Computed values

AuNb2S4Sn (No. 164) | r2SCAN | ratio of absorption cross-section to particle volume for a small sphere suspended in water at wavelengths of 400 to 700 nm: 12 μm²/μm³ | ratio of absorption cross-section to particle volume for a small sphere suspended in water at wavelengths of 700 to 1350 nm: 5.9 μm²/μm³
Y4RhSnGe4 (C2/m) | r2SCAN | n(Y 4d) per atom summed over filled states: 2.1 | DOS-weighted average of E − EF over occupied Y 4d states: -2.54 eV | n(Rh 4d) per atom summed over filled states: 8.4 | DOS-weighted average of E − EF over occupied Rh 4d states: -2.83 eV | n(Sn 5s) per atom summed over filled states: 1.4 | DOS-weighted average of E − EF over occupied Sn 5s states: -7.41 eV